Simulation summary

| Crystal | Symmetry | System | Method | Result | measured |
|---|---|---|---|---|---|
| ZnCs4As2 | R-3m | - | r²SCAN+rVV10 | mass density 4.00 g cm⁻³; E_hull (compound itself excluded from the hull) -86 meV per atom; cohesive energy (E_coh) 2.16 eV/atom | - |
| CoMnO3(OH) | P21 | - | DFT (r2SCAN) | incompressibility 214 GPa | - |
| hexagonal lanthanum oxide | - | NM calculation | DFT (PBE) | theoretical VBM–CBM gap 3.83 eV | La2O3 (P-3m1): band gap 6.0 eV (indirect, approximate) |
| LuNa3F6 | R-3 | - | DFT (r2SCAN) | cell volume per atom 14.7 Å3/atom | - |